Simulation summary

With SevenNet-l3i5 (machine-learned potential), we obtain for Cu incorporated on the Pt sublattice in rhombohedral Mg4Pt2PdAu in R-3m, no. 166 (1-in-8 replacement) a substitution energy of 1.4 eV.
With PBEsol, we obtain for Sr substituting for Ca in Ca2LaAgF8 in I4/mmm (1 in 4) a substitution energy of 0.0 eV.
With HSE06+D3(BJ), we obtain for La incorporated on the Ta sublattice in 2H-TaSe2 (1-in-8 replacement) a substitution energy of 0.1 eV.
Calculations on Te incorporated on the I sublattice (site 2 of 2) in tetragonal ordered NaBr0.2I0.8 in I4/mmm, no. 139 (1-in-12 replacement) with BLYP (remark: doubtful: it includes the strain energy of another functional's geometry) yield a substitution energy of 2.2 eV.
Calculations on In substituting for Mg in CsRbMg2Bi2 in P4mm (1 in 8) with HSE06 (remark: doubtful: it includes the strain energy of another functional's geometry) yield a substitution energy of 1.0 eV.
With PBEsol, we obtain for In substituting for Sc (next to 4 As and 2 S) in Sc4As3S in Cmmm (1 in 16) a substitution energy of 3.8 eV.
Calculations on Sb incorporated on the N sublattice (site 6 of 8) in orthorhombic YScN2 in Pmm2, no. 25 (1-in-16 replacement) with PBEsol (remark: doubtful: it includes the strain energy of another functional's geometry) yield a substitution energy of 8.0 eV.
With PBEsol, we obtain for Mg incorporated on the Ca sublattice (6-fold site) in rhombohedral Ca4PdO6 in R-3c, no. 167 (1-in-16 replacement) a substitution energy of 0.7 eV.
Calculations on La substituting for Ca (next to 3 Ag, 6 P and 3 Zn) in Ca3Ag2Zn2P4 in P-3m1 (1 in 9) with PBEsol yield a substitution energy of -0.2 eV.
Calculations on Ge incorporated on the Sb sublattice in cubic AuSnSb in F-43m, no. 216 (1-in-8 replacement) with PET-OMat-S (machine-learned potential) yield a substitution energy of 0.2 eV.
With PBEsol, we obtain for Ag incorporated on the Ir sublattice in cubic MgNbIrNi in F-43m, no. 216 (1-in-8 replacement) a substitution energy of 1.6 eV.
With LDA, we obtain for Au incorporated on the Li sublattice in orthorhombic LiIrSn4 in Fmmm, no. 69 (1-in-4 replacement) (remark: doubtful: it includes the strain energy of another functional's geometry) a substitution energy of 1.3 eV.